DFT results

crystal, space group, method, result
CaCu5P2, Immm, r²SCAN, mean Bader charge (Ca) 1.41 e; mean Bader charge (Cu) 0.07 e; mean Bader charge (P) -0.89 e
Au8Al3, R-3c, r²SCAN, elastic constant (C11) 194 GPa; elastic constant (C12) 127 GPa; elastic constant (C13) 110 GPa; elastic constant (C33) 213 GPa; elastic constant (C44) 36.1 GPa; elastic constant (C14) 1.2 GPa
CeNi5, P6/mmm, r²SCAN, site moments (Ce) -0.47 μB
Co3Si, P63/mmc, r²SCAN, absorption of a small sphere in water (400 to 700 nm) 15 μm²/μm³; absorption of a small sphere in water (700 to 1350 nm) 3.7 μm²/μm³